DFT results

| Crystal | Symmetry | Case | Method | Remark | Result | lab value |
|---|---|---|---|---|---|---|
| tetragonal Ba2La2Zn13 | I4/mmm | - | r²SCAN+rVV10 | - | ρ 6.33 g/cm^3; decomposition energy (negative if stable) 36 meV per atom; cohesion energy 2.32 eV per atom; DOS at EF 0.65 per eV per atom | - |
| CaNiRuB2 | I-4m2 | - | r²SCAN | - | ρ 5.36 g/cm^3; decomposition energy (negative if stable) -38 meV per atom; cohesion energy 5.54 eV per atom; DOS at EF 0.14 per eV per atom | - |
| cubic Co21Ge2B6 | Fm-3m | - | r²SCAN | - | ρ 8.59 g/cm^3; decomposition energy (negative if stable) 27 meV per atom; cohesion energy 5.08 eV per atom; DOS at EF 0.78 per eV per atom | - |
| Zn4InAlAs2Se4 | C2 | - | r²SCAN | - | V/N 23.8 Å³/atom | - |
| hexagonal Be3Rh2I12 | P622 | lithium atom occupying a beryllium lattice site (Li_Be) | derived from HSE06, and from the study of a defect (r²SCAN+rVV10, against HSE06's band edges, with one trapped carrier's self-interaction removed) | - | ΔE between dopant acceptor level EA and nearest band edge 1.12 eV | - |
| trigonal SiH | P-3m1 | - | HSE06 | - | calculated bandgap 2.74 eV | - |
| CuAu-ordered CuInTe2 | - | - | r²SCAN+rVV10 | - | ρ 6.03 g/cm^3; decomposition energy (negative if stable) -24 meV per atom; cohesion energy 3.28 eV per atom | CuInTe2 (I-42d): cohesive energy = 2.78 eV per atom (mass spectrometry); CuInTe2 (chalcopyrite, I-42d): density = 6.1 g/cm³ |
| Sr3GeN3 | R-3 | (01-12) surface | r²SCAN | - | surface energy γ 0.75 J m-2 | - |
| tetragonal Cu3SnS4 | - | - | r²SCAN | - | formation energy -0.44 eV per atom | - |
| Sc2ZrMoN4 | P-1 | (1-21) surface | r²SCAN | - | E_vac − EF 2.57 eV | - |
| rhombohedral LiAlNb2Se4Cl3 | R3 | - | optB86b-vdW | - | V/N 23.9 Å³/atom | - |
| rhombohedral Ru4SeS7 | R-3 | - | r²SCAN | - | magnetization M 0.00 μB/atom | - |
| (10-10)-oriented rhombohedral LiAl2TaO6 surface | R3 | - | r²SCAN | - | surface energy γ 1.63 J m-2 | - |
| monoclinic Ta3Co2Au3 | P2/m | - | r²SCAN | - | V/N 16.0 Å³/atom | - |
| trigonal NiAl2GeO6 | P-3m1 | - | r²SCAN+U | - | V/N 9.7 Å³/atom | - |
| NiCuSn2 | P-3m1 | (10-10) surface, no spin | r²SCAN | - | E_vac − EF 4.45 eV | - |
| tetragonal B2AsP | I-42d | - | r²SCAN | - | formation energy -0.29 eV per atom | - |
| tetragonal LiMg4RhF12 | I41md | - | r²SCAN | - | formation energy -3.29 eV per atom | - |
| tetragonal W7Ge | P4/nmm | - | r²SCAN | - | formation energy 0.03 eV per atom | - |
| rhombohedral CsY3Te4 | R-3m | - | PBEsol | - | ρ 5.80 g/cm^3; DOS at EF 0.43 per eV per atom | - |
| AgGaP2S6 | C2 | - | r²SCAN+rVV10 | - | formation energy -0.40 eV per atom | - |
| Ga12O17 | P-1 | (100) surface | r²SCAN | with the H2O split | energy of adsorption of H2O at a metal or metalloid ion site -1.12 eV; E_ads(H2O) − E_ads(NH3) on a metal or metalloid ion 0.13 eV | - |
| Ac3Mg3Ni2Zn | P-62m | (10-10) surface, no spin | PBEsol | - | E_vac − EF 2.71 eV | - |
| orthorhombic SrLu2O4 | Cmcm | - | r²SCAN | - | V/N 14.1 Å³/atom | - |